DFT results

compound & system & functional & remark & result \\
\hline
HCl on clean Ge(111)-(2×2) with adatoms and rest atoms & intact molecule, surface coverage 0.60 nm^-2 & r2SCAN+rVV10 & - & nearest nonbonded approach of adsorbate H to surface Ge 2.33 Å; largest Δr(Cl–H) upon adsorption 0.044 Å \\
MeNH2 adsorbed on Si0.5Ge0.5(100)-(2×1), with one H on each dimer atom & intact molecule, surface coverage 0.82 nm^-2 & r2SCAN+rVV10 & one random arrangement of the alloy & nearest nonbonded approach of adsorbate H to surface Ge 3.02 Å; largest Δr(C–H) upon adsorption -0.008 Å; largest Δr(N–H) upon adsorption 0.002 Å; largest Δr(C–N) upon adsorption 0.001 Å \\